Computed values

With r²SCAN, we obtain for a neutral missing tellurium atom (v_Te) (next to 3 W) in TaW₃Se₅Te₃ (space group Pm, no. 6) (relative to the pure elements, supercell of 24 atoms) (remark: doubtful: it includes the strain energy of another functional's geometry) an energy of formation of 2.78 eV.
With N12, we obtain for the (110) surface of Y2ZnAl (space group P4/mmm) (10.0 Å film) a DOS near EF (about ±0.2 eV) of 0.949 states/eV per atom.